* amorphous In-Ga-Zn oxide (In:Ga:Zn = 4:1:1), O atom (neighbours In at 2.07 Å (which has 5 O), In at 2.14 Å (4 O), In at 2.20 Å (6 O); 2.36 Å from the defect) at an O vacancy (charge +2; the missing O was bonded to 4 In; nearest metals In at 2.2 Å, In at 2.5 Å, In at 2.5 Å, In at 2.6 Å and In at 3.1 Å), 1 eV broadening, energy scale calibrated to ZnO's measured peak: r2SCAN with half a core hole (remark: not checked against measurements; a learned potential made the glass) peak cross-section of the O K-edge absorption (1st of 3 peaks) 1.23 Mb, peak cross-section of the O K-edge absorption (2nd of 3 peaks) 0.79 Mb, peak cross-section of the O K-edge absorption (3rd of 3 peaks) 0.95 Mb